First-principles data

Compound	Symmetry	Theory	Bulk elastic modulus [GPa]	lab value
α-GeTe	R3m	PBE0	34	bulk modulus = 49.9 GPa
Rb	Im-3m	r²SCAN	3	bulk modulus = 2.6 GPa (cubic, 298 K)
MgCu₂ Laves phase	-	revPBE	86	bulk modulus = 88.8 GPa (single crystal, 200 K, adiabatic, from single-crystal elastic constants)